First-principles data

crystal; space group; system; method; surface energy per unit area [J/m^2]
Ta5Mo2C5; I4/mmm; (110) surface; r²SCAN; 2.03
(40-1)-oriented monoclinic Cs1 Eu2 F7 surface; C2/m; -; r2SCAN+rVV10; 0.50